Calculated properties

| crystal | system | theory | remark | result |
|---|---|---|---|---|
| sublimation 1/2 In2(C2H7N2)2(Me)4(s) → InC4H13N2(g) (C2H7N2 has SMILES CN(C)[NH-]) | molecular crystal, space group P-1, 1 formula unit per primitive cell, hypothetical packing copied from the Ga analogue | r2SCAN+rVV10//rev-vdW-DF2 | the same calculation in rev-vdW-DF2 missed its lab check on differences between like compounds; the real compound may be bridged, and far less volatile | electronic sublimation energy (no vibrational corrections) 161.5 kJ/mol; enthalpy of sublimation at 298 K 153.7 kJ/mol |
| crystalline Al(C$_{4}$H$_{10}$O)Cl$_{3}$ (C$_{4}$H$_{10}$O SMILES: CCOCC) | molecular crystal, space group P21/c, 4 formula units per primitive cell | PBE0-D4//rev-vdW-DF2 | the same calculation in rev-vdW-DF2 missed its lab check on differences between like compounds | electronic sublimation energy (no vibrational corrections) 91.1 kJ/mol; enthalpy of sublimation at 298 K 86.9 kJ/mol; D4 London dispersion contribution to the sublimation energy (no vibrations) 70.0 kJ/mol |
| solid Hf(C5Me5)(C7H15N2)(Me)2 (C7H15N2 has SMILES CCN=C[N-]C(C)(C)C) | molecular crystal, space group P21/c, 4 formula units per primitive cell, hypothetical packing copied from the Zr analogue, an ordered model of a disordered crystal | PBE0-D4//rev-vdW-DF2 | the same calculation in rev-vdW-DF2 missed its lab check on differences between like compounds | electronic sublimation energy (no vibrational corrections) 103.9 kJ/mol; ΔH$_{sub}$(298 K) estimated as ΔE$_{static}$ − 2RT 99.0 kJ/mol; D4 London dispersion contribution to the sublimation energy (no vibrations) 122.5 kJ/mol |
| the sublimation Al2I6(s) → Al2I6(g) | molecular crystal, space group P21/c, 2 formula units per primitive cell | rev-vdW-DF2 | this method missed its lab check on differences between like compounds; this functional's sublimation energies depend on the pseudopotentials | electronic sublimation energy (no vibrational corrections) 126.4 kJ/mol; enthalpy of sublimation at 298 K 121.5 kJ/mol; negative of the intermolecular contribution to the lattice energy (−U$_{inter}$) 127.4 kJ/mol; single-molecule energy change on optimisation in vacuo from the solid-state geometry -1.0 kJ/mol |
| crystalline Al(C$_{2}$H$_{7}$N)H$_{3}$ (C$_{2}$H$_{7}$N SMILES: CNC) | molecular crystal, space group P21/c, 4 formula units per primitive cell | r2SCAN-D4//rev-vdW-DF2 | the same calculation in rev-vdW-DF2 missed its lab check on differences between like compounds | electronic sublimation energy (no vibrational corrections) 89.3 kJ/mol; enthalpy of sublimation at 298 K 83.4 kJ/mol; D4 London dispersion contribution to the sublimation energy (no vibrations) 23.9 kJ/mol |
| sublimation 1/2 Cu2(C10H19N2)2(s) → CuC10H19N2(g) (C10H19N2 has SMILES CC(C)(C)N=C1CCC(C)(C)[N-]1) | molecular crystal, space group P21/c, 2 formula units per primitive cell | rev-vdW-DF2 | this method missed its lab check on differences between like compounds; this functional's sublimation energies depend on the pseudopotentials | electronic sublimation energy (no vibrational corrections) 309.2 kJ/mol; enthalpy of sublimation at 298 K 302.5 kJ/mol |
| the sublimation 1/2 Zn2(C10H14NO)2(Et)2(s) → ZnC12H19NO(g) (C10H14NO has SMILES Cc1cccc(CC(C)(C)[O-])n1) | molecular crystal, space group P1, 1 formula unit per primitive cell | PBE0-D4//rev-vdW-DF2 | the same calculation in rev-vdW-DF2 missed its lab check on differences between like compounds | electronic sublimation energy (no vibrational corrections) 156.8 kJ/mol; ΔH$_{sub}$(298 K) estimated as ΔE$_{static}$ − 2RT 151.8 kJ/mol |
| crystalline Ga(C$_{6}$H$_{15}$N)Cl$_{3}$ (C$_{6}$H$_{15}$N SMILES: CCN(CC)CC) | molecular crystal, space group Pna21, 4 formula units per primitive cell, hypothetical packing copied from the Al analogue, an ordered model of a disordered crystal | PBE0-D4//rev-vdW-DF2 | the same calculation in rev-vdW-DF2 missed its lab check on differences between like compounds | electronic sublimation energy (no vibrational corrections) 104.9 kJ/mol; ΔH$_{sub}$(298 K) estimated as ΔE$_{static}$ − 2RT 99.9 kJ/mol; D4 London dispersion contribution to the sublimation energy (no vibrations) 87.9 kJ/mol |
| solid W(C11H11)(allyl)(CO)2 (C11H11 has SMILES Cc1ccc(C)[c-]2cccc12) | molecular crystal, space group P21/c, 4 formula units per primitive cell, hypothetical packing copied from the Mo analogue | r2SCAN-D4//rev-vdW-DF2 | the same calculation in rev-vdW-DF2 missed its lab check on differences between like compounds | electronic sublimation energy (no vibrational corrections) 112.9 kJ/mol; ΔH$_{sub}$(298 K) estimated as ΔE$_{static}$ − 2RT 108.0 kJ/mol; D4 London dispersion contribution to the sublimation energy (no vibrations) 67.7 kJ/mol |
| solid Hf(C5H5)2(OMe)Cl | molecular crystal, space group Pbca, 8 formula units per primitive cell, hypothetical packing copied from the Ti analogue | PBE0-D4//rev-vdW-DF2 | the same calculation in rev-vdW-DF2 missed its lab check on differences between like compounds | electronic sublimation energy (no vibrational corrections) 96.2 kJ/mol; ΔH$_{sub}$(298 K) estimated as ΔE$_{static}$ − 2RT 91.2 kJ/mol; D4 London dispersion contribution to the sublimation energy (no vibrations) 91.9 kJ/mol |
| solid In(CH2tBu)(acac)(Me) (CH2tBu has SMILES CC(C)(C)[CH2-]) | molecular crystal, space group P21/c, 4 formula units per primitive cell | rev-vdW-DF2 | this method missed its lab check on differences between like compounds; this functional's sublimation energies depend on the pseudopotentials | electronic sublimation energy (no vibrational corrections) 109.0 kJ/mol; enthalpy of sublimation at 298 K 103.5 kJ/mol; negative of the intermolecular contribution to the lattice energy (−U$_{inter}$) 126.0 kJ/mol; single-molecule energy change on optimisation in vacuo from the solid-state geometry -17.0 kJ/mol |
| sublimation Zn2(C7H12NS2)4(s) → Zn2(C7H12NS2)4(g) (C7H12NS2 has SMILES CC1CCN(C(=S)[S-])CC1) | molecular crystal, space group P-1, 1 formula unit per primitive cell | PBE0-D4//rev-vdW-DF2 | the same calculation in rev-vdW-DF2 missed its lab check on differences between like compounds | electronic sublimation energy (no vibrational corrections) 251.2 kJ/mol; ΔH$_{sub}$(298 K) estimated as ΔE$_{static}$ − 2RT 246.3 kJ/mol; D4 London dispersion contribution to the sublimation energy (no vibrations) 245.3 kJ/mol |
| solid Ni(C14H23)2 (C14H23 has SMILES CC(C)c1cc(C(C)C)c(C(C)C)[cH-]1) | molecular crystal, space group P-1, 1 formula unit per primitive cell | r2SCAN-D4//rev-vdW-DF2 | the same calculation in rev-vdW-DF2 missed its lab check on differences between like compounds | electronic sublimation energy (no vibrational corrections) 125.4 kJ/mol; enthalpy of sublimation at 298 K 122.4 kJ/mol; D4 London dispersion contribution to the sublimation energy (no vibrations) 94.8 kJ/mol |
| crystalline Al(C$_{6}$H$_{15}$N)Br$_{3}$ (C$_{6}$H$_{15}$N SMILES: CCN(CC)CC) | molecular crystal, space group Pna21, 4 formula units per primitive cell, an ordered model of a disordered crystal | r2SCAN-D4//rev-vdW-DF2 | the same calculation in rev-vdW-DF2 missed its lab check on differences between like compounds | electronic sublimation energy (no vibrational corrections) 102.1 kJ/mol; ΔH$_{sub}$(298 K) estimated as ΔE$_{static}$ − 2RT 97.1 kJ/mol; D4 London dispersion contribution to the sublimation energy (no vibrations) 51.1 kJ/mol |
| solid-state HgCl$_{2}$ | molecular crystal, space group Pnma, 4 formula units per primitive cell | PBE0-D4//rev-vdW-DF2 | the same calculation in rev-vdW-DF2 missed its lab check on differences between like compounds | electronic sublimation energy (no vibrational corrections) 82.5 kJ/mol; enthalpy of sublimation at 298 K 78.9 kJ/mol; D4 London dispersion contribution to the sublimation energy (no vibrations) 59.0 kJ/mol |
| solid C14H36GeN8 (SMILES CN(C)C(=[N][Ge]([N]=C(N(C)C)N(C)C)([N](C)C)[N](C)C)N(C)C) | molecular crystal, space group P21/c, 4 formula units per primitive cell | PBE0-D4//rev-vdW-DF2 | the same calculation in rev-vdW-DF2 missed its lab check on differences between like compounds | electronic sublimation energy (no vibrational corrections) 111.0 kJ/mol; ΔH$_{sub}$(298 K) estimated as ΔE$_{static}$ − 2RT 106.1 kJ/mol; D4 London dispersion contribution to the sublimation energy (no vibrations) 125.0 kJ/mol |